{"formula": "an O vacancy with added N near the interface of monoclinic HfO2(001) on amorphous SiO2", "case": "1.5 Å into the monoclinic HfO2 from interface 1", "xc": "DFT (r2SCAN)", "remark": "one site in one model; the same calculation in HSE06 missed its lab check", "transition level above valence band of monoclinic HfO2 (+2/0) [eV]": 1.18, "transition level above valence band of monoclinic HfO2 (0/-1) [eV]": 1.45}